{"formula": "dysprosium nickel antimonide (DyNiSb)", "sg": "#216", "xc": "DFT (r2SCAN)", "formation energy from the elements [eV/atom]": -0.80}
{"formula": "tin tungsten oxide (SnWO5)", "sg": "#107", "xc": "PET-OMat-S (machine-learned potential)", "remark": "without LO-TO splitting", "highest Γ-point phonon frequency [1/cm]": 983}
{"formula": "La3YO6", "sg": "Cm", "case": "-2% biaxial strain in the (001) plane", "xc": "DFT-PBEsol", "volume [Å³/atom]": 14.8}
{"formula": "tantalum tungsten nitride (TaWN2)", "sg": "#44", "xc": "DFT-PBEsol", "electronic density of states near the Fermi level (within about 0.2 eV) [states/eV per atom]": 0.339, "Fermi-surface average of v_F [10⁵ m/s]": 5.607}